Calculated properties

Formula & Case & Functional & d(H–Al) at the TS (bond formed) [angstrom] & d(H–N) at the TS (bond formed) [angstrom] & d(H–H) at the TS (bond cleaved) [angstrom] & Lower bound on the imaginary mode frequency at the first-order saddle point [cm^-1] \\
\hline
AlN (000-1) surface, 2×2, Al adatoms, otherwise adsorbate-free & reaction H2(g) → H* + H* (dissociative adsorption; H goes to the Al adatom and H to the N rest atom) at an adatom and the nearest rest atom (bare Al and bare N), 1.00 nm² cell & r2SCAN+rVV10 & 2.05 & 1.56 & 0.94 & 827 \\